Computed values

A (010)-oriented surface of MgHg2Te3 [Cc] (6.9 Å film) was studied in HSE06, where its surface energy equals 0.25 J/m2.

Within PBEsol, a (100)-oriented surface of cesium copper tribromide [I4/mmm] (7.3 Å film) is found to have a surface energy of 0.13 J/m2.

Within PBEsol, a (110)-oriented surface of titanium monoselenide [Pnma] (7.5 Å film) is found to have a surface energy of 1.33 J/m2.

The (100) surface of HfGe2 [Cmcm] (9.5 Å film) was studied in PET-OMat-S (machine-learned potential) (remark: doubtful: the cell's symmetry or starting geometry may have kept it from a lower structure), where its surface energy equals 1.50 J/m2.

Within PET-OMAD-S (machine-learned potential), a (001)-oriented surface of NbGe [P213] (15.3 Å film) is found to have a surface energy of 1.92 J/m2.

Within Stillinger-Weber (force field), a (110)-oriented surface of CdHg2Se2Te [Cmc21] (13.2 Å film) is found to have a surface energy of 0.57 J/m2.

A (10-10)-oriented surface of NiCu5 [P-3m1] (4.3 Å film) was studied in HISS (remark: doubtful: it includes the strain energy of another functional's geometry), where its surface energy equals 1.47 J/m2.

Within HSE06, a (10-10)-oriented surface of Hf2Fe3Sn [P63/mmc] (13.1 Å film) (remark: doubtful: it includes the strain energy of another functional's geometry) is found to have a surface energy of 2.17 J/m2.

Within HISS+SOC, a (101)-oriented surface of MoIr [P4/mmm] (8.9 Å film) (remark: doubtful: it includes the strain energy of another functional's geometry) is found to have a surface energy of 3.05 J/m2.

Within HSE06, a (100)-oriented surface of U2Ir2In [P4/mbm] (7.6 Å film) (remark: doubtful: it includes the strain energy of another functional's geometry) is found to have a surface energy of 1.63 J/m2.

A (10-10)-oriented surface of MgSn5 [P-62m] (9.8 Å film) was studied in HSE06 (remark: doubtful: it includes the strain energy of another functional's geometry), where its surface energy equals 0.33 J/m2.

Within PET-OMat-S (machine-learned potential), a (100)-oriented surface of MgRh2Zn2 [P4/mbm] (10.3 Å film) is found to have a surface energy of 1.43 J/m2.

Within PET-OMAD-S (machine-learned potential), a (001)-oriented surface of Sr3MgIn [Cmcm] (5.8 Å film) is found to have a surface energy of 0.38 J/m2.

Within PBEsol, the (111) surface of L12 PtNi3 [Pm-3m] (6.2 Å film) is found to have a surface energy of 2.13 J/m2.

Within PBEsol, a (110)-oriented surface of La2OSe2 [Cmc21] (4.0 Å film) is found to have a surface energy of 0.70 J/m2.

A (11-20)-oriented surface of LaZnSi [P-6m2] (4.2 Å film) was studied in PET-OMAD-S (machine-learned potential), where its surface energy equals 1.11 J/m2.

Within r2SCAN+rVV10, a (010)-oriented surface of Cs2NiPo2 [Immm] (4.2 Å film) (remark: doubtful: it includes the strain energy of another functional's geometry) is found to have a surface energy of 0.47 J/m2.

A (110)-oriented surface of TaPd2Cu [P4/mmm] (8.0 Å film) was studied in r2SCAN, where its surface energy equals 2.08 J/m2.

Within PBEsol, the (001) surface of ZrTiAg [P4/nmm] (9.3 Å film) is found to have a surface energy of 1.50 J/m2.

Within PET-OMat-S+D3(BJ) (machine-learned potential), the (101) surface of SrGaAlSe4 [P4/nbm] (4.8 Å film) is found to have a surface energy of 0.42 J/m2.

A (0001)-oriented surface of NiCu2 [P-3m1] (18.4 Å film) was studied in HSE06 (remark: doubtful: it includes the strain energy of another functional's geometry), where its surface energy equals 1.35 J/m2.

A (110)-oriented surface of SnCoGe [F-43m] (10.4 Å film) was studied in HSE06 (remark: doubtful: it includes the strain energy of another functional's geometry), where its surface energy equals 1.09 J/m2.

Within AM05, a (010)-oriented surface of Ti3Cu2Al4 [C2/m] (8.5 Å film) (remark: doubtful: it includes the strain energy of another functional's geometry) is found to have a surface energy of 2.01 J/m2.

The (100) surface of YFePdSi2 [I-4m2] (9.9 Å film) was studied in PBEsol, where its surface energy equals 2.09 J/m2.